Calculations on the inclusion of four cubically stacked layers on (0001) in Mg (space group P63/mmc) (both faces together) with LDA on r2SCAN geometries (remark: not checked against measurements) yield a fault energy per unit area of 82.8 mJ/m².
Calculations on dissociative electron attachment to gas-phase SnBr4 yielding SnBr3⁻ + Br with r2SCAN-D4//ωB97X-D3(BJ) (remark: not checked against measurements) yield a thermodynamic threshold (T = 0 K) of -1.01 eV.
With RPBE + a wind-force scattering model, we obtain for the jump of one solute Cr atom into a neighboring Ta vacancy in Ta (space group Im-3m) (2.86 Å jump with fractional vector 0.5, 0.5, 0.5) (remark: the same calculation in r2SCAN missed its lab check; the functionals differ widely; its sign is often wrong in transition metals) an electron-wind coefficient K = Z*_wind ρ for current along the jump (negative for a push along the electron flow) of 78 uOhm cm.
With harmonic transition-state theory on optB88-vdW//rev-vdW-DF2, we obtain for the SiH_ads → H_ads + Si_ads step on the Si-terminated NiSi2(111) surface (remark: the same calculation in rev-vdW-DF2 missed its lab check on barriers; no saddle, and the path may rise further) a log10 of the forward rate coefficient in s⁻¹ at 200 °C of 11.8, a log10 of the forward rate coefficient in s⁻¹ at 300 °C of 12.0, a log10 of the forward rate coefficient in s⁻¹ at 400 °C of 12.2 and a common logarithm of the rate constant of the back reaction in s⁻¹ per site, at 300 °C and unit coverages of 9.5.
With r2SCAN+rVV10//rev-vdW-DF2, we obtain for the reaction CH4* → CH3* + H* on Al/Sc-terminated Al3Sc(111) (remark: the same calculation in rev-vdW-DF2 missed its lab check) a reaction barrier measured from the adsorbed reactant of 1.45 eV and a transition-state energy relative to the gas-phase reactant of 1.25 eV.
With PBEsol on rescaled r2SCAN geometries, we obtain for a free-standing 1 nm diameter [100] nanowire of iridium (space group Fm-3m) (21-atom repeat unit, axial transport at 300 K) (remark: not checked against measurements) a ballistic conductance at E − EF = -0.2 eV of 12.3 G₀, a ballistic conductance at E − EF = -0.1 eV of 12.4 G₀, a ballistic conductance at E − EF = +0.1 eV of 6.91 G₀ and a ballistic conductance at E − EF = +0.2 eV of 7.24 G₀.
With r2SCAN+rVV10, we obtain for a substrate-free HfO2 film with a thickness of 8 cation layers, cut parallel to the (101) plane of the polar Pca21 crystal (polar axis: c, biaxial strain: +3%, adsorbates per 39 Å² cell: 1 OH⁻ (positive face) + 1 H⁺ (negative face)) (remark: not checked against measurements) a CN_eff (cation layer 7 from the polarization's positive face) of 6.4 and a CN_eff (cation layer 8 from the polarization's positive face) of 4.9.
With r²SCAN, we obtain for a Ga atom (with a share of the trapped electrons; neighbours O at 1.90, 1.93, 1.93 and 2.11 Å; nearest metal Zn at 2.52 Å; 1.67 Å from the defect) at an O vacancy (charge 0; the missing O was bonded to 1 In, 1 Ga and 2 Zn; nearest metals Zn at 1.5 Å, Ga at 1.7 Å, In at 1.9 Å, Zn at 2.6 Å and Zn at 3.6 Å) in amorphous In-Ga-Zn oxide (In:Ga:Zn = 2:1:2) (remark: a learned potential made the glass) a s-electron gain inside the atomic sphere vs. the same atom with no defect of 0.05.